Simulation summary

According to r²SCAN, CdSnO3 in Pnma (+2.25% uniaxial strain along [010], other dimensions held) has a mean nearest-neighbour distance of 2.118 Å, a min. Cd–1NN distance of 2.273 Å and a longest Cd–neighbour distance in the first coordination sphere of 2.886 Å.

According to GGA-PBEsol, Ga₂NP in P3m1, No. 156 (-3.6% (0001) biaxial strain, out-of-plane dimension fixed) has a mean nearest-neighbour distance of 2.025 Å, a min. P–1NN distance of 2.212 Å and a longest P–neighbour distance in the first coordination sphere of 2.316 Å.

According to GGA-PBE, lithium palladium silicide (LiPdSi₂) in Cmcm, No. 63 (using the LiNiSi₂ cell parameters) has a mean nearest-neighbour distance of 2.424 Å and a ⟨dNN⟩ (Pd site, 5-fold coordination) of 2.366 Å.

According to DFT-LDA, an ultrathin sheet of GeSnSe₄ (+1.6% in-plane biaxial strain) has a mean nearest-neighbour distance of 2.584 Å, an out-of-plane distance between the outermost atoms of 3.063 Å, a min. Sn–1NN distance of 2.679 Å and a longest Sn–neighbour distance in the first coordination sphere of 2.691 Å.

At the GGA-PBEsol level, VMnFe4 in P63mc (on the lattice of TaMnFe4) (remark: doubtful) shows a mean nearest-neighbour distance of 2.418 Å and a ⟨dNN⟩ (V site, 16-fold coordination) of 2.755 Å.

According to r²SCAN, Pb2MgWO6 in Fm-3m (on the lattice of Ba2MgWO6) has a mean nearest-neighbour distance of 2.144 Å and a ⟨dNN⟩ (Pb site, 12-fold coordination) of 2.870 Å.

At the GGA-PBEsol level, Heusler MnCo2Si in Fm-3m (on the lattice of MnCo2Ge) shows a mean nearest-neighbour distance of 2.454 Å and a ⟨dNN⟩ (Si site, 8-fold coordination) of 2.454 Å.

According to r²SCAN, K2ZrWO6 in P4/mmm (+3% shear strain between [110] and [001]) has a mean nearest-neighbour distance of 2.126 Å, a min. O–1NN distance of 1.862 Å and a longest O–neighbour distance in the first coordination sphere of 2.017 Å.

According to r²SCAN, tantalum tungsten nitride (Ta₃W₃N₄) in P4mm, No. 99 (+2.25% strain along [001], no Poisson relaxation) has a mean nearest-neighbour distance of 2.196 Å, a min. W–1NN distance of 2.178 Å and a longest W–neighbour distance in the first coordination sphere of 2.332 Å.

According to GGA-PBE, yttrium lutetium oxide (Y₃LuO₆) in R3, No. 146 (using the Y₃ScO₆ cell parameters) has a mean nearest-neighbour distance of 2.191 Å and a ⟨dNN⟩ (Lu site, 6-fold coordination) of 2.235 Å.

According to rVV10, GeIn₂Sb₂Te₇ in P3m1, No. 156 (using the GeBi₂Sb₂Te₇ cell parameters) has a mean nearest-neighbour distance of 3.049 Å and a ⟨dNN⟩ (In site, 6-fold coordination) of 3.104 Å.

At the DFT-LDA level, LiPSe2 in Cm (on the lattice of LiAsSe2) shows a mean nearest-neighbour distance of 2.364 Å and a ⟨dNN⟩ (P site, 4-fold coordination) of 2.507 Å.

At the GGA-PBE level, indium gallium aluminum oxide (In₂GaAlO₆) in Cm, No. 8 (+2.4% strain along [100], no Poisson relaxation) shows a mean nearest-neighbour distance of 1.970 Å, a min. In–1NN distance of 2.040 Å and a longest In–neighbour distance in the first coordination sphere of 2.310 Å.

At the GGA-PBE level, cesium sodium chloride (CsNaCl₂) in Cmcm, No. 63 (using the CsInCl₂ cell parameters) shows a mean nearest-neighbour distance of 2.999 Å and a ⟨dNN⟩ (Na site, 5-fold coordination) of 2.915 Å.

According to r²SCAN, niobium tungsten titanium oxide (Nb₂WTiO₈) in Pm, No. 6 (+1.6% (001) biaxial strain, out-of-plane dimension fixed) has a mean nearest-neighbour distance of 2.001 Å, a min. Ti–1NN distance of 1.954 Å and a longest Ti–neighbour distance in the first coordination sphere of 2.047 Å.

According to GGA-PBEsol, InSb in P4/mmm (on the lattice of BiSb) has a mean nearest-neighbour distance of 3.140 Å and a ⟨dNN⟩ (In site, 6-fold coordination) of 3.152 Å.